Calculated properties

When InSnO2 [R-3m] is calculated with r²SCAN (remark: metallic, and in good metals electrons carry most of the heat), the bulk modulus divided by modulus of rigidity is 2.55, the longitudinal elastic wave velocity (v_l) is 5.13 km s⁻¹, the transverse acoustic velocity is 2.60 km s⁻¹, the Debye velocity is 2.92 km s⁻¹, the Debye temperature T_D is 346 K and the minimum lattice thermal conductivity is 0.91 W/m-K.

When CaAg3In2 [P6_3/mmc] is calculated with r²SCAN, the mean atoms-in-molecules (AIM) basin volume for Ca is 14.2 Å^3, the mean atoms-in-molecules (AIM) basin volume for Ag is 23.1 Å^3 and the mean atoms-in-molecules (AIM) basin volume for In is 23.4 Å^3.

We ran r²SCAN+rVV10 on K4CeAc3S8 [R-3m] and found that its saturation magnetisation μ_0M_s is 0.024 T.

We ran r²SCAN+rVV10 on CaInGaBi [Pmmm] and found that its plasma energy is 6.57 eV, its rms Fermi velocity ⟨v_F²⟩^(1/2) is 10.5 ×10⁵ m/s, its ρ_0 × λ is 12.6 ×10⁻¹⁶ Ω m², its minimum plasma frequency is 6.28 eV, its ħω_p (max) is 7.02 eV and its resistivity–mean free path product along the best axis is 11.2 ×10⁻¹⁶ Ω m².

We ran r²SCAN on La3WC3 [Cmcm] and found that its La 5d projected DOS at the Fermi level (states/eV per La atom) is 0.38, its La 4f projected DOS at the Fermi level (states/eV per La atom) is 0.032, its W 5d projected DOS at the Fermi level (states/eV per W atom) is 0.24 and its C 2p projected DOS at the Fermi level (states/eV per C atom) is 0.069.

We ran HSE06 on Rb2Hg2TeO6 [C2/m] and found that its calculated energy band gap is 1.9 eV.

When MgRh3Al2 [P-3m1] is calculated with r²SCAN, the average Mg Bader charge is 1.61 e, the average Rh Bader charge is -1.85 e and the average Al Bader charge is 1.98 e.

We ran r²SCAN shifted to the HSE06 gap on Al2O3 [Pnnm] and found that its refractive index at 589 nm for light polarized along a is 1.53, its refractive index along the b axis at 589 nm is 1.54 and its c-axis refractive index at 589 nm is 1.56. Experiment gives Al2O3 (phase not stated) a refractive index of 1.77 (at 1000 nm, in the basal plane) and a refractive index of 1.76 (at 630 nm, along c).